Computed values

We ran PW91+U on monoclinic Ti3VO8 (C2/m) (ε_biax = -0.75% in the (100) plane) and found that its largest atomic spin magnetic moment is 0.964 μ_B. We ran HSE06@PBE on orthorhombic CsSrCl3 (Cmcm) (ε_biax = +1.5% in the (100) plane) and found that its calculated energy band gap is 6.71 eV. We ran TPSS on monoclinic HfZr2N3 (C2/m) (-1% [001] uniaxial strain) and found that its density of states within about 0.4 eV of the Fermi energy is 0.320 states/eV per atom. We ran PET-OMAD-S (machine-learned potential) on tetragonal Pb2ZrNbO6 (P4/mmm) and found that its cell volume per atom is 13.7 Å³ per atom. When SnGeO2 (P4/nmm) (-3% biaxial strain in the (001) plane) is calculated with HSE06@PBE, the calculated energy band gap is 0.78 eV. We ran WC on tetragonal BiSbO4 (I41/a) (remark: doubtful: it includes the strain energy of another functional's geometry) and found that its formation energy is -1.24 eV per atom. We ran RPBE on an ultrathin sheet of NbW3S8 and found that its density of states within about 0.2 eV of the Fermi energy is 0.309 states/eV per atom. We ran PBE on tetragonal YLuAl2O6 (I-42m) (at a pressure of 10 GPa) and found that its ΔV/V is -4.532 %.